formula; symmetry; functional; bulk modulus [GPa]
Co2Ga2Ge; P-3m1; GGA-PBEsol; 164
Nb₃TaTi₃C₇; R3m; GGA-PBEsol; 299
In₅NAs₃Sb; R3m; GGA-PBEsol; 57
TiAgLiK₂S₄; P1; MACE-MPA-0+D3(BJ) (machine-learned potential); 24
Sr2Au2Sb; Immm; HSE; 49
Sc₃GeS₂; P3̄m1; PET-OMat-S (machine-learned potential); 83
Cu₅Ag₂; I4/mmm; GGA-PBEsol; 148
Ga₂Al₂IrCo₃; Pmmm; r²SCAN; 192
Mg6SSe5; C2/m; HSE; 69
PtNbS₂Se₂; Pm; rVV10; 43
Al₂RhNb; P4/mmm; GGA-PBEsol; 176
InKSe; Cmcm; MACE-MPA-0 (machine-learned potential); 21
CuSi₂P₃; Cm; GGA-PBEsol; 105
NbTiSc₂Ge₂; P4̄m2; GGA-PBEsol; 114
InS; C2/m; rev-vdW-DF2; 29
SnPb₃MgS₅; R3m; PET-MAD-S 1.6 (machine-learned potential); 59